amorphous indium gallium zinc oxide with an atomic ratio of In:Ga:Zn = 3:1:1, Ga atom (bonded to 5 O; to 4 O without the defect; 3.36 Å from the defect) at interstitial H (charge +1; as a hydroxyl; nearest metals Zn at 2.3 Å, In at 2.6 Å, In at 2.6 Å, In at 2.6 Å and In at 3.0 Å) by HSE06 on r2SCAN geometries (remark: such values missed their lab check; a learned potential made the glass; the structure isn't a minimum in HSE06; includes a lasting rearrangement of the glass) => ⁷¹Ga C_Q 20.1 MHz
amorphous indium gallium zinc oxide with an atomic ratio of In:Ga:Zn = 2:1:2, O atom (bonded to 1 Ga and 2 Zn; 2.76 Å from the defect) at an O vacancy (charge +2; the missing O was bonded to 2 In and 1 Zn; nearest metals In at 1.7 Å, In at 2.4 Å, Zn at 2.8 Å, Ga at 3.1 Å and Zn at 3.5 Å) by LAK on r2SCAN geometries (remark: such values missed their lab check; a learned potential made the glass) => oxygen-17 quadrupolar coupling C_Q 4.12 MHz
the reaction Cu(acac)2* → Cu(acac)* + acac* on Al-terminated θ-CuAl2(001), acac: acetylacetonate by rev-vdW-DF2 (remark: this method missed its lab check; the surface itself rearranges; the saddle has no imaginary mode on a rigid slab; it probably has a faster way to split; an earlier saddle may be higher) => E$_{a}$ from the adsorbed reactant 0.43 eV
trimolybdenum silicide (space group Pm-3n, No. 223), Si-site Ti (Ti$_\text{Si}$), chemical potentials bounded by the elemental phases or spontaneous vacancy formation, competing compounds not considered by optB86b-vdW on r2SCAN geometries (remark: not checked against measurements) => Ti impurity formation energy in the Mo-rich limit, referenced to bulk Ti -0.08 eV, Ti impurity formation energy in the Si-rich limit, referenced to bulk Ti 1.14 eV
α-cristobalite SiO$_{2}$(101) with a single-silanol density of 4.9 nm⁻², band of the antisymmetric C-H stretch of CH3 bonded to Al (4 modes per cell) at the reacting site after the step O-SiMe3* + AlMe3 → O-AlMe2* + SiMe4 (earlier: SiMe3(NMe2) binds at O-H and loses NMe2 as HNMe2), lateral cell size 1.6 nm² by r2SCAN+rVV10 (remark: the product may have lower forms) => d$_{avg}$ of the bonds involved in the stretching mode 1.097 angstrom, axial component of the bond's Cartesian interatomic force constant 29.4 eV/Å²
silicon carbide (space group P6$_{3}$mc, No. 186), primary knock-on carbon atom, 4H stacking, struck atom on one of the non-equivalent sites with 4 Si first neighbours, 0 K cell of 192 atoms, knocked approx. 3° off the direction opposite a bonded neighbour, 68° from a first-neighbour direction, polar angle 112° from c, Si atom 3.2 Å ahead along the recoil line and 1.6 Å off it, individual trajectory with 22.6 eV initial kinetic energy by RPBE on r2SCAN geometries (remark: not checked against measurements) => E$_{stored}$ (relaxed defect configuration) 11.10 eV
TiN(111) with NH adsorbed at 100% of the lattice positions that the next N atoms would occupy, O atom (bonded to O, and to Ti of the surface; one of 2 alike) of intact adsorbed O2, θ = 1.08 nm⁻² by r2SCAN+rVV10 (remark: an idealized termination; a bond of the surface opens) => O–O bond length 1.47 angstrom, length of the O-Ti bond to the substrate 1.85 angstrom, height h above the top non-H atom of the adsorbate-free slab 2.5 angstrom
amorphous In$_{2}$O$_{3}$ (a-In$_{2}$O$_{3}$), O atom (bonded to 4 In; 3.78 Å from the defect) at interstitial H (charge -1; as a hydroxyl; nearest metals In at 2.3 Å, In at 2.6 Å, In at 2.7 Å, In at 2.9 Å and In at 3.0 Å) by r2SCAN (remark: such values missed their lab check; a learned potential made the glass; metals trap two of the electrons, and in HSE06 such forms are almost never as stable as charge +1; includes a lasting rearrangement of the glass) => oxygen-17 quadrupolar coupling C_Q 4.01 MHz, quadrupolar asymmetry parameter η$_{Q}$ 0.53
splitting of the Si(OH)$_{3}$-OB(OH)$_{2}$ cluster (borosilicate glass model) at its Si-O linkage by H$_{3}$PO$_{4}$ with H$_{3}$O⁺ participation in aqueous medium, microsolvated by 3 additional H2O, c(preassociated etchant) = 1 mol/L, associative path by PBE0-D3(BJ)/SMD//B3LYP-D4 (remark: this method missed its lab check; the change with temperature is unreliable) => log10(k$_{Eyring}$/s⁻¹) per bond at 80 °C with 1 mol/L pre-associated etchant 1.9, log10(k$_{Eyring}$/s⁻¹) per bond at 160 °C with 1 mol/L pre-associated etchant 1.6
OH adsorbate on the Rh(111) slab with a pre-existing adlayer of 1.3 Cp rings/nm², simulation cell of 1.57 nm² in the surface plane by r2SCAN+rVV10//rev-vdW-DF2 (remark: the same calculation in rev-vdW-DF2 missed its lab check on clean surfaces; the slab's lower magnetic state isn't used; the clean surface's cell may differ in width) => shift in adsorption energy vs. the clean surface (positive if weaker) 0.03 eV
elementary step TaCl* → Ta* + Cl* on the Si-terminated TaSi$_{2}$(10-12) surface bearing 15.7 pre-adsorbed Si per nm², simulation cell of 1.53 nm² in the surface plane by RPBE//rev-vdW-DF2 (remark: this method puts whole depositions too far uphill; an adsorbed state may be short-lived; the surface itself rearranges; the layer rearranges into a lower form than its reference; the layer has a lower arrangement that the search missed; the layer is metastable) => reaction energy relative to isolated adsorbed species, without coadsorbate interactions 0.77 eV
inward C diffusion at Mo(111), 1.9 C/nm², most stable surface site → most stable subsurface site within the top 2.15 Å by rev-vdW-DF2 (remark: this method missed its lab check) => energy barrier for the entire pathway, neglecting zero-point vibrational energy 2.29 eV, ZPE(TS) − ZPE(IS) 0 eV, attempt frequency at 300 °C 5.5e+12 s⁻¹
gaseous GaCl(NEt2), name: chloro(diethylamido)gallium by G0W0@ωB97X-D3(BJ)//ωB97X-D3(BJ) (remark: not checked against measurements) => ionization energy of occupied level 7, counted from the highest, degenerate levels grouped 12.4 eV, ionization energy of occupied level 8, counted from the highest, degenerate levels grouped 12.8 eV, ionization energy of occupied level 9, counted from the highest, degenerate levels grouped 13.2 eV, ionization energy of occupied level 10, counted from the highest, degenerate levels grouped 13.7 eV, ionization energy of occupied level 11, counted from the highest, degenerate levels grouped 13.8 eV, ionization energy of occupied level 12, counted from the highest, degenerate levels grouped 14.2 eV
OH-terminated m-ZrO$_{2}$(001) (7.5 bridging OH nm⁻²), N atom (in C12H29N3Ta; bonded to C and Ta) of the adsorbed product of the step O-H* + Ta(NtBu)(NEt2)3 → O-Ta(NtBu)(NEt2)2* + HNEt2, θ = 0.93 nm⁻² by HSE06 ΔSCF on r2SCAN+rVV10 geometries (remark: not checked against measurements; the product may have lower forms) => core-level N 1s binding-energy shift (relative to N bonded to C and Ta in gaseous Ta(NtBu)(NEt2)3) -0.27 eV
Ga-Zn-O in the amorphous phase (Ga:Zn at. ratio 2:1), O atom (neighbours Ga at 1.86 Å (which has 4 O), Ga at 1.89 Å (4 O), Ga at 1.95 Å (3 O); 3.18 Å from the defect) at an O vacancy (charge 0; the missing O was bonded to 2 Ga and 1 Zn; nearest metals Zn at 1.6 Å, Ga at 1.7 Å, Ga at 2.4 Å, Ga at 3.1 Å and Ga at 3.2 Å) by r2SCAN ΔSCF (remark: not checked against measurements; a learned potential made the glass) => O 1s chemical shift in binding energy, referenced to the average of all O sites in the defect-free film 0.09 eV
monoclinic P21/c Hf$_{0.5}$Zr$_{0.5}$O$_{2}$ with 3.12% cation-site Ba doping and 1.56% of O sites vacant for charge compensation, in-plane cell vectors of the polar phase's (111) plane scaled by +3% biaxial strain, own orientation of lowest energy, one special quasi-random Zr$_{16}$Hf$_{15}$BaO$_{63}$ cell by r2SCAN (remark: not checked against measurements) => energy referenced to the polar Pca21 film -45.3 meV per formula unit
amorphous indium gallium zinc oxide with an atomic ratio of In:Ga:Zn = 2:3:1, O atom (bonded to 2 In and 2 Ga; 2.61 Å from the defect) at interstitial H (charge -1; as H on metal; nearest metals Ga at 1.7 Å, In at 1.9 Å, Ga at 2.8 Å, Ga at 3.0 Å and Ga at 3.0 Å) by LAK on r2SCAN geometries (remark: such values missed their lab check; a learned potential made the glass; usually not the lowest form at this charge) => oxygen-17 quadrupolar coupling C_Q 2.00 MHz
SiH$_{2}$I on NiSi$_{2}$(111) with Si termination and an I precoverage of 6.1 per nm², simulation cell of 1.15 nm² in the surface plane by optB88-vdW//rev-vdW-DF2 (remark: the same calculation in rev-vdW-DF2 missed its lab check on clean surfaces) => E$_{form}$ (ref. SiH$_{4}$(g), HI(g), H$_{2}$(g)) -1.00 eV, shift in adsorption energy vs. the clean surface (positive if weaker) 0.63 eV
Sb substituting for Si at the coincidence interface of Si-terminated NiSi2(111) with Si-terminated 3C-SiC(111), substituting for Si 2.5 Å from the interface plane, one solute atom per 1.13 nm², matched at 9:13 surface cells, rotated by 13.9°, SiC strained by 2.9% and 2.9% by r2SCAN (remark: not checked against measurements; an idealized interface, with no sites tried inside the SiC) => energy of the segregated solute minus that of the solute on a substitutional site in bulk NiSi$_{2}$ -0.19 eV
the reaction SiH2Cl2* → SiH2Cl* + Cl* on Co/Si-terminated CoSi(100) precovered with 4.3 PF3 per nm², 1.17 nm² cell by optB88-vdW//rev-vdW-DF2 (remark: the same calculation in rev-vdW-DF2 missed its lab check on clean surfaces' barriers; the barrier may be too low, as DFT didn't follow the whole path) => E$_{a}$ from the adsorbed reactant 0.83 eV, reverse E$_{a}$ relative to isolated adsorbed products 1.22 eV, E$_{TS}$ − E(gas-phase reactant) -0.07 eV, transition-state destabilisation relative to the clean surface, both energies referenced to the gas (positive = less stable) 1.12 eV
monoclinic hafnium oxide, interstitial H atom paired with a native O interstitial (H$_\text{i}$–O$_\text{i}$), μ$_{tot}$(q = -2) = 1 μB, μ$_{tot}$(q = -3) = 0 μB, q = -3 in a metastable atomic configuration by HISS (remark: one charge is never the lowest (negative U); the pair isn't bound at some charges; one vibration describes it poorly; from an extrapolated curve; such barriers missed their lab check, and real ones can be far lower) => classical electron capture barrier at charge -2 from the configuration coordinate diagram 1.08 eV, Marcus barrier for conduction-band electron capture by the -2 charge state 0.06 eV
AlOs (space group Pm-3m, No. 221), Os-site La (La$_\text{Os}$), chemical potentials bounded by the elemental phases or spontaneous vacancy formation, competing compounds not considered by PBEsol on r2SCAN geometries (remark: not checked against measurements) => La impurity formation energy in the Os-rich limit, referenced to bulk La 2.78 eV, La impurity formation energy in the Al-rich limit, referenced to bulk La 2.08 eV
bilayer model 2 of a-SiO$_{2}$ on top of a-InGaZnO$_{4}$, Si atom (bonded to 4 O at 1.62 to 1.65 Å; 2.8 Å from the defect's centre; 1.1 Å into the amorphous SiO2 from the interface) at an O vacancy with added H (charge +1; 1.0 Å into the amorphous InGaZnO4 from the interface) in a stack by HSE06 ΔSCF (remark: atoms' shifts narrowly missed their lab check; one small model of the interface; includes a wider rearrangement of the stack; the frozen core made Si's shifts 12% too large in test molecules) => Si 2p binding energy shift relative to the average inside the defect-free amorphous SiO$_{2}$ 0.63 eV
clean (100) surface of copper, surface Cu atom (bonded to 8 Cu, and to 2 C of the adsorbate; 0.2 Å above the adsorbate-free surface's top heavy atom) beside intact adsorbed hexafluoroacetylacetone (enol), θ = 0.99 nm⁻² by RPBE ΔSCF on r2SCAN+rVV10 geometries (remark: its lab check passed, but had no case like this) => Cu 2p3/2 BE (vs. E$_{F}$, one-point calibration to experiment) 932.70 eV, Cu 2p3/2 core-level shift with respect to the substrate line -0.11 eV